Calculated properties

Mn3Fe2Si3 (P63/mcm) was studied in GGA-PBE, where its energy of formation equals -0.4 eV per atom.
Eu2BN2I (R-3m) was studied in r2SCAN meta-GGA, where its energy of formation equals -1.5 eV per atom.
Within GGA-PBE, ScCuSi (Pnma) is found to have an energy of formation of -0.7 eV per atom.
Li2BeF4 (R-3) was studied in r2SCAN0, where its energy of formation equals -3.4 eV per atom. Experimentally, it has a formation enthalpy of -2274 kJ/mol (298 K).
Within r2SCAN+rVV10, CsKPt3Se4 (Cmme) is found to have an energy of formation of -0.8 eV per atom.
BaRuTeO6 (P312) was studied in r2SCAN meta-GGA, where its energy of formation equals -1.7 eV per atom.
alpha-quartz-type GaAsO4 (P3121) was studied in r2SCAN+rVV10, where its energy of formation equals -1.7 eV per atom. Experiment gives it a formation enthalpy of -240.6 kcal/mol (298 K).
Within r2SCAN meta-GGA, Mn2NiP2 (P-4m2) is found to have an energy of formation of -0.6 eV per atom.
Within r2SCAN meta-GGA, Sc2Co3Si5 (C2/c) is found to have an energy of formation of -0.7 eV per atom.
Na4Cu5O10 (C2/m) was studied in r2SCAN meta-GGA, where its energy of formation equals -1.0 eV per atom.
Within r2SCAN+rVV10, K5TlP2S (Imm2) is found to have an energy of formation of -0.6 eV per atom.
Within r2SCAN+U, Mg2Fe2O5 (P21/c) is found to have an energy of formation of -2.2 eV per atom.